Simulation summary

Crystal	Space group	System	Functional	(0001) out-of-plane strain [%]
B2NP	R3m	+2% biaxial strain in the (0001) plane	DFT-LDA	-0.489
Al4Se3S	P3m1	+3% biaxial strain in the (0001) plane	PBE+D3(BJ)	-1.711
Mo3ReS4Se4	P-6m2, No. 187	+2% biaxial strain in the (0001) plane	PBE+D3(BJ)	-0.675
WSTe	R3m, No. 160	-0.5% biaxial strain in the (0001) plane	PBE+D3(BJ)	0.289